Calculated properties

Ta2VC3 [Immm], (001) surface, 9.1-Å-thick slab
functional: LDA
electron work function: 4.2 eV

Hf2SSe2Te [P3m1], neutral Hf interstitial, 24-atom cell
functional: r2SCAN+D3(BJ)
largest displacement of a host atom: 2.719 Å

CoNiGeSi [Pmn21]
functional: r²SCAN
DOS near E_F (about ±0.2 eV): 0.315 states/eV per atom

TiCoGe [P31m], neutral N interstitial, 27-atom cell, from the pure elements
functional: GGA-PBE
E_f: 0.9 eV

YVSi2 [Pmc21], (010) surface, 16.1 Å film
functional: LDA
electron work function: 3.0 eV

hafnium nitride [P6_3/mmc]
functional: PW91
DOS near E_F (about ±0.2 eV): 0.264 states/eV per atom

SrLaGaO4 [I4mm], (100) surface, 7.7 Å film
functional: GGA-PBEsol
specific surface energy: 1.1 J/m^2

FeNiB2 [Amm2], (010) surface, 8.6-Å-thick slab
functional: GGA-PBEsol
specific surface energy: 3.3 J/m^2

molybdenum mononitride [P6_3/mmc], (11-20) surface, 5.7-Å-thick slab
functional: GGA-PBEsol
electron work function: 4.0 eV
experimental value: MoN (phase not stated): work function 5.33 eV (capacitor top electrode material)

ZrSi2 [C2/c], Nb substituting for Zr, 1 in 10
functional: GGA-PBEsol
DOS near E_F (about ±0.4 eV): 0.288 states/eV per atom

BaSr3F8 [Pm-3m], neutral V_F defect, 24 atoms per supercell
functional: r²SCAN
mean outward relaxation of the nearest neighbours around the defect: 0.007 Å
largest displacement of a host atom: 0.034 Å

Ti4CN3 [R-3m], (11-20) surface, 4.5-Å-thick slab
functional: r²SCAN
electron work function: 3.5 eV

Pt3NiGeSi3 [Pm], Ga_Si defect (next to 2 Ge, 1 Ni and 5 Pt), sublattice concentration 1/12
functional: PET-OMAD-S (machine-learned potential)
substitution energy: -0.1 eV

AgP2BiSe6 [P2_1]
functional: optB88-vdW
remark: doubtful: it includes the strain energy of another functional's geometry
formation energy from the elements: -0.1 eV per atom

TiRuNiAl [P4mm], (110) surface, 8.7 Å film
functional: GGA-PBE
electron work function: 4.5 eV

Co4Al3Fe [Im-3m], neutral Co_Al defect, 32 atoms per supercell
functional: GGA-PBE
DOS near E_F (about ±0.4 eV): 0.571 states/eV per atom
spin polarization P close to the Fermi level: 0.47 %
total spin moment per cell: 24.88 μB
maximum local spin moment: 2.685 μB